Computed values

At the DFT-PBE level, tetratantalum hafnium pentacarbide (HfTa$_{4}$C$_{5}$) [No. 71] (uniaxial strain ε = -0.5% along [001]) shows a density of states N(E) averaged over approximately E$_{F}$ ± 0.2 eV of 0.268 states/eV per atom, an E$_{strain}$ of 0.524 meV/atom and a uniaxial stress σ (positive in tension) of -2.513 GPa.
According to DFT-PBEsol, V$_{4}$CrN$_{5}$ [No. 87] (at the lattice parameters of Ti$_{4}$CrN$_{5}$) has a density of states N(E) averaged over approximately E$_{F}$ ± 0.2 eV of 0.780 states/eV per atom, a spin polarization near E$_{F}$ of -31.60 % and a largest atomic spin magnetic moment of 2.105 μ_B.
According to DFT-PBE, TiCoGe [P-62m] (+1.2% biaxial strain in the (11-20) plane) has a density of states N(E) averaged over approximately E$_{F}$ ± 0.2 eV of 0.804 states/eV per atom, a spin polarization near E$_{F}$ of 9.96 %, a largest atomic spin magnetic moment of 0.235 μ_B and an E$_{strain}$ of 3.522 meV/atom.
According to DFT-PBEsol, Ga2O3 [P-4m2] has a density of states N(E) averaged over approximately E$_{F}$ ± 0.2 eV of 0.148 states/eV per atom.
According to DFT-PBEsol, RuCo [No. 166] (remark: not the ground state) has a density of states N(E) averaged over approximately E$_{F}$ ± 0.2 eV of 1.340 states/eV per atom, a ⟨v$_{F}$⟩ of 4.151 10⁵ m/s, a spin polarization near E$_{F}$ of -9.92 %, a largest atomic spin magnetic moment of 1.008 μ_B and a ΔE relative to Pm of 20.30 meV/atom.
At the DFT (LDA) level, Hf$_{3}$As$_{2}$S$_{3}$ [No. 189] shows a density of states N(E) averaged over approximately E$_{F}$ ± 0.2 eV of 0.170 states/eV per atom.
According to DFT-PBEsol, YZnIn [No. 74] (uniaxial ε_[010] = +3%, ε$_{⊥}$ = 0) has a density of states N(E) averaged over approximately E$_{F}$ ± 0.2 eV of 0.807 states/eV per atom.
At the DFT-r2SCAN level, Pt$_{2}$Si$_{3}$C$_{3}$Sn$_{2}$ [No. 156] (+2.4% equibiaxial strain in (11$\bar{2}$0), other strain components zero) shows a density of states N(E) averaged over approximately E$_{F}$ ± 0.2 eV of 0.285 states/eV per atom.
According to r2SCAN+SOC, Bi$_{3}$As$_{5}$ [No. 160] (remark: doubtful) has a density of states N(E) averaged over approximately E$_{F}$ ± 0.2 eV of 0.082 states/eV per atom.
According to TPSS, C49 titanium disilicide [No. 63] (+1.5% (001) biaxial strain) (remark: doubtful: the average over energy may be far from the value at the Fermi level itself, and can even change the other way) has a density of states N(E) averaged over approximately E$_{F}$ ± 0.2 eV of 0.270 states/eV per atom.
At the PBE+D4 level, Hg3Zn [Fm-3m] shows a density of states N(E) averaged over approximately E$_{F}$ ± 0.2 eV of 0.275 states/eV per atom and a ΔE relative to Pm$\bar{3}$m of 3.18 meV/atom.
According to DFT-PBEsol, Nb$_{2}$CuAl [No. 47] (+1% equibiaxial strain in (001), other strain components zero) has a density of states N(E) averaged over approximately E$_{F}$ ± 0.2 eV of 0.685 states/eV per atom, an E$_{strain}$ of 3.193 meV/atom and an average of the two in-plane principal stresses (tension taken as positive) of 3.524 GPa.
According to DFT (LDA), HfNbN$_{2}$ [No. 187] has a density of states N(E) averaged over approximately E$_{F}$ ± 0.2 eV of 0.497 states/eV per atom and a ⟨v$_{F}$⟩ of 5.409 10⁵ m/s.
At the WC level, L11 PtAg [R-3m] shows a density of states N(E) averaged over approximately E$_{F}$ ± 0.2 eV of 0.416 states/eV per atom and a ⟨v$_{F}$⟩ of 8.159 10⁵ m/s.
At the PBE+rVV10L level, Hf$_{3}$VCN$_{3}$ [No. 38] (+4.5% shear deformation between [010] and [001]) shows a density of states N(E) averaged over approximately E$_{F}$ ± 0.2 eV of 0.366 states/eV per atom, a spin polarization near E$_{F}$ of 13.17 % and a largest atomic spin magnetic moment of 0.941 μ_B.
According to LDA (VWN), NiCuAl$_{2}$ [No. 99] has a density of states N(E) averaged over approximately E$_{F}$ ± 0.2 eV of 0.311 states/eV per atom and a ⟨v$_{F}$⟩ of 6.653 10⁵ m/s.
According to DFT-r2SCAN, TiTaSi$_{2}$ [No. 187] (+1.12% shear deformation between [11$\bar{2}$0] and [0001]) has a density of states N(E) averaged over approximately E$_{F}$ ± 0.2 eV of 0.395 states/eV per atom, a ⟨v$_{F}$⟩ of 7.021 10⁵ m/s, an E$_{strain}$ of 0.733 meV/atom and a shear stress σ$_{s}$ of 1.363 GPa.
At the rSCAN level, B31 nickel monosilicide shows a density of states N(E) averaged over approximately E$_{F}$ ± 0.2 eV of 0.245 states/eV per atom.
At the DFT-PBEsol level, PdAu$_{3}$ [No. 139] (uniaxial strain ε = -0.75% along [001]) shows a density of states N(E) averaged over approximately E$_{F}$ ± 0.2 eV of 0.325 states/eV per atom, a ⟨v$_{F}$⟩ of 9.218 10⁵ m/s, an E$_{strain}$ of 0.152 meV/atom and a uniaxial stress σ (positive in tension) of -0.317 GPa.
According to DFT-PBE, α-titanium [No. 194] (+1% equibiaxial strain in (0001), other strain components zero) has a density of states N(E) averaged over approximately E$_{F}$ ± 0.2 eV of 1.111 states/eV per atom, a ⟨v$_{F}$⟩ of 2.685 10⁵ m/s, an E$_{strain}$ of 1.712 meV/atom and an average of the two in-plane principal stresses (tension taken as positive) of 2.463 GPa.
According to DFT-r2SCAN, PdPtSi$_{2}$ [No. 26] has a density of states N(E) averaged over approximately E$_{F}$ ± 0.2 eV of 0.239 states/eV per atom.
At the r2SCAN+rVV10 level, rock-salt TiN [Fm-3m] (-0.75% biaxial strain in the (001) plane) shows a density of states N(E) averaged over approximately E$_{F}$ ± 0.2 eV of 0.398 states/eV per atom, a ⟨v$_{F}$⟩ of 7.420 10⁵ m/s, an E$_{strain}$ of 2.302 meV/atom and an average of the two in-plane principal stresses (tension taken as positive) of -5.429 GPa.
According to DFT-PBEsol, rhenium trioxide (ReO$_{3}$) [No. 182] (+3% equibiaxial strain in (0001), other strain components zero) has a density of states N(E) averaged over approximately E$_{F}$ ± 0.2 eV of 0.221 states/eV per atom, an E$_{strain}$ of 24.22 meV/atom and an average of the two in-plane principal stresses (tension taken as positive) of 10.94 GPa.
At the SCAN level, PbSiGe$_{2}$ [No. 160] shows a density of states N(E) averaged over approximately E$_{F}$ ± 0.2 eV of 0.141 states/eV per atom.